Q: What does r²SCAN give for Ca2MnO4 in Pbam?
A: The net magnetic moment μ is 0.4 Bohr magnetons per atom.

Task: estimate the r2SCAN+rVV10 result for VHf2Se2S4 in C2/m (remark: doubtful).
Answer: density of states N(E) averaged over approximately E_F ± 0.4 eV 0.349 states/eV per atom

Task: estimate the optPBE-vdW result for a sheet of NiO2 in P6_3mc (3 layers).
Answer: cleavage energy E_cl 0.4 J/m²

Task: estimate the WC result for a neutral Ge interstitial in Cu2Ge in P4/nmm (24-atom cell, Cu-rich) (remark: doubtful: it includes the strain energy of another functional's geometry).
Answer: defect formation enthalpy ΔH_f 1.1 eV